r2SCAN+rVV10 gives the 119Sn Mössbauer spectrum of Cs3AgSn2Cl9 (P-3m1) a Sn Mössbauer isomer shift with respect to CaSnO3 or SnO2 of 3.49 mm/s, a tin quadrupole splitting Δ of 0.09 mm/s, a main component Vzz of the EFG tensor at Sn of -1.05 ×10²¹ V/m² and an EFG asymmetry parameter η at the Sn site of 0.00. r2SCAN+rVV10 predicts that triclinic C22H20B2F8N4 (P-1, #2) has a n(N 2p) per atom summed over filled states of 3.6, a centroid of the occupied N 2p PDOS (E_VBM = 0) of -4.90 eV, a n(F 2p) per atom summed over filled states of 5.6 and a centroid of the occupied F 2p PDOS (E_VBM = 0) of -3.78 eV. r2SCAN+U gives Ba3CuTi2O8 (C2/m) a Curie–Weiss temperature of 1.8 K. r²SCAN predicts that trigonal Zr10GaSb6 (P-31m, #162) has a n(Zr 4d) per atom summed over filled states of 3.3, an occupied Zr 4d band center relative to the Fermi level of -2.07 eV, a n(Ga 4s) per atom summed over filled states of 1.2, an occupied Ga 4s band center relative to the Fermi level of -6.59 eV, a n(Ga 4p) per atom summed over filled states of 2.4 and an occupied Ga 4p band center relative to the Fermi level of -2.12 eV.